Calculated properties

formula, symmetry, method, calculated band gap [eV], expt.
Mo3Cu, P2/m, AM05, 0.00, -
anatase (titanium dioxide), -, LDA, 2.04, band gap 3.2 eV (anatase)
tetragonal MgTeO4, #82, MS0, 3.57, -
tetragonal InPt6Ge, #123, r²SCAN+rVV10, 0.00, -